HSE run on 4H-carborundum [P63mc, #186], Pt_i defect finished: distance from the Pt atom to its nearest neighbour, C (charge +2) = 1.83 Å, distance from the Pt atom to its nearest neighbour, C (charge +1) = 1.90 Å, distance from the Pt atom to its nearest neighbour, C (charge 0) = 1.99 Å